First-principles data

Crystal	Functional	Remark	Result
Li(110)/Co2MnAl(110) junction	r2SCAN+rVV10	-	separation work 2.05 J/m²; shortest interatomic distance across the interface 2.42 Å; Φ(Li) − Φ(Co2MnAl) -1.51 eV
HfGeO4(001)/OsSi(100) junction	r2SCAN+rVV10	-	separation work 1.48 J/m²; shortest interatomic distance across the interface 1.85 Å; interface dipole -0.553 eV
Pb2ZrTiO6(110) [perovskite (100)]/NaHoS2(10-14) junction	r2SCAN+rVV10	-	separation work 1.68 J/m²; shortest interatomic distance across the interface 2.34 Å; interface dipole -0.694 eV
P63/mmc Mo2GaC(0001) on P21 HfZrO4(001) [ferroelectric hafnia (100)]	r2SCAN+rVV10	this method failed a lab check: work of separation	separation work 2.33 J/m²
CaSO4(001)/BAs(110) junction	r2SCAN+rVV10	-	separation work 0.230 J/m²; shortest interatomic distance across the interface 3.07 Å; interface dipole -0.00876 eV
I-42d CuAlS2(101) on Pnma LaScO3(001)	r2SCAN+rVV10	-	separation work 1.56 J/m²; shortest interatomic distance across the interface 1.76 Å; interface dipole 2.52 eV
ZrN(100)/Ca2SnO4(101) junction	r2SCAN+rVV10	this method failed a lab check: work of separation	separation work 1.46 J/m²
Cu6Sn5(100)/SrCl2(110) junction	r2SCAN+rVV10	this method failed a lab check: work of separation	separation work 0.438 J/m²
Ni3Ge(110)/GeSe(100) junction	r2SCAN+rVV10	this method failed a lab check: work of separation	separation work 2.71 J/m²
KCl(110)/Si(110) junction, fit 2	r2SCAN+rVV10	-	separation work 0.396 J/m²; shortest interatomic distance across the interface 2.27 Å; interface dipole -2.52 eV
rhombohedral LaAlO3(0001)/AgScO2(0001) junction	r2SCAN+rVV10	-	separation work 1.62 J/m²; shortest interatomic distance across the interface 2.07 Å; interface dipole 1.60 eV
MgF2(100)/KH(100) junction	r2SCAN+rVV10	-	separation work 0.314 J/m²; shortest interatomic distance across the interface 1.88 Å; interface dipole 1.16 eV
P21/c MoO2(010) on P63/mmc Ti2AlC(0001)	r2SCAN+rVV10	-	separation work 4.13 J/m²; shortest interatomic distance across the interface 1.88 Å; Φ(MoO2) − Φ(Ti2AlC) 1.35 eV
F-43m ZnTe(110) on Pna21 BiInO3(010)	r2SCAN+rVV10	-	separation work 1.02 J/m²; shortest interatomic distance across the interface 1.94 Å; interface dipole 0.321 eV
Ga3PO7(11-20)/SnO2(100) junction	r2SCAN+rVV10	-	separation work 1.42 J/m²; shortest interatomic distance across the interface 1.82 Å; interface dipole -0.413 eV
V3B2(201)/AlAs(110) junction	r2SCAN+rVV10	this method failed a lab check: work of separation	separation work 2.41 J/m²
Pt(111)/BaTiF6(11-20) junction	r2SCAN+rVV10	this method failed a lab check: work of separation	separation work 0.427 J/m²
Fm-3m NdS(100) on Fm-3m TaN(100)	r2SCAN+rVV10	-	separation work 1.16 J/m²; shortest interatomic distance across the interface 2.58 Å; Φ(NdS) − Φ(TaN) -0.853 eV
Bi(0001)/InSiTe3(0001) junction	r2SCAN+rVV10	this method failed a lab check: work of separation	separation work 0.285 J/m²
P63/mmc Ta4AlC3(0001) on P4/nmm Bi2OS2(001)	r2SCAN+rVV10	this method failed a lab check: work of separation	separation work 3.01 J/m²
Ni(111)/LaInO3(100) interface	r2SCAN+rVV10	this method failed a lab check: a work of adhesion's change between two substrates	ideal work of separation (W_sep) 1.77 J/m²; metal–substrate work of adhesion Wa (not exceeding 2σ_metal) 1.77 J/m²; contact angle θ 106 °
XeF2(101)/TiPtGe(110) junction	r2SCAN+rVV10	-	separation work 3.81 J/m²; shortest interatomic distance across the interface 1.80 Å; interface dipole 3.15 eV
Sb(0001)/MgO(001) interface	r2SCAN+rVV10	this method failed a lab check: a work of adhesion's change between two substrates	ideal work of separation (W_sep) 0.320 J/m²; metal–substrate work of adhesion Wa (not exceeding 2σ_metal) 0.323 J/m²; contact angle θ 85.7 °
Pm-3m LaZn(110) on Fm-3m CoSi2(110), fit 2	r2SCAN+rVV10	-	separation work 2.84 J/m²; shortest interatomic distance across the interface 2.47 Å; Φ(LaZn) − Φ(CoSi2) -1.83 eV